SCAN+rVV10 run on ZrCuGa intermetallic (space group No. 187), (11-20) surface plane, 10.4 Å film (remark: doubtful: it includes the strain energy of another functional's geometry) finished: E_surf = 2.29 J/m²